{"formula": "a-SiO₂ with 4.1 surface OH sites per nm²", "case": "band of the bend of OH bonded to Si (one mode per cell) at the reacting site before the step O-H* + (O)2HfCl2* → (O)3HfCl* + HCl (earlier: HfCl4 binds at O-H and loses Cl as HCl, then the grafted group loses Cl as HCl to another O-H), cell area 1.5 nm²", "xc": "DFT-PBEsol", "remark": "such values missed their lab check in r2SCAN+rVV10; one small patch, and a learned potential made the glass", "vibrational frequency in the harmonic approximation [cm-1]": 887}